the reaction MoO2Cl2* → MoOCl2* + O* on Mo(110) precovered with 3.6 C2H5 per nm², 1.12 nm² cell by rev-vdW-DF2 (remark: the layer rearranges into a higher form than its reference, and a lower one may exist) → Mo–O distance in the transition state, breaking bond 2.72 Å, ν‡ (magnitude of the imaginary frequency, fixed slab) 69 cm-1, net charge on the adsorbate at the saddle point (Bader partitioning) -2.25 e, ZPE difference between transition state and initial state -0.01 eV